1. HfNb3WC5 (R3m, no. 160): rev-vdW-DF2 N(E) within ~0.4 eV of EF 0.329 states/eV per atom
2. CuFe2Ge2 (Pmma, no. 51), neutral vacant Cu site (Va_Cu), cell size N_atoms = 30: DFT (r2SCAN) N(E) within ~0.4 eV of EF 0.520 states/eV per atom, spin polarization ratio near the Fermi energy -29.66 %, total magnetic moment per cell 27.25 μB, largest atomic spin magnetic moment 2.488 μB
3. Nb5WC3 (P3m1, no. 156), Zr at the W position (Zr_W), 1/4 substitution: HSE12s N(E) within ~0.4 eV of EF 0.302 states/eV per atom
4. La2Pd4Al3Si (P-4m2, no. 115): DFT (PBEsol) N(E) within ~0.4 eV of EF 0.631 states/eV per atom
5. BaZnGa2Al (I-4m2, no. 119), neutral Al on the Ga site (Al_Ga), cell size N_atoms = 25: SOGGA N(E) within ~0.4 eV of EF 0.346 states/eV per atom
6. Sc2BiTe (R3m, no. 160), neutral C at an interstitial site (C_i), cell size N_atoms = 28: DFT (r2SCAN) N(E) within ~0.4 eV of EF 0.473 states/eV per atom
7. Sc3Co2Ga (P4/mmm), Ni substituting for Co, 1 in 8: hybrid DFT (HSE06) N(E) within ~0.4 eV of EF 0.325 states/eV per atom, spin polarization ratio near the Fermi energy 29.39 %, total magnetic moment per cell 5.712 μB, largest atomic spin magnetic moment 1.700 μB
8. Cu6ZnGa (P-6m2), Pd substituting for Cu (site 1 of 2), 1 in 18: hybrid DFT (HSE06) N(E) within ~0.4 eV of EF 0.220 states/eV per atom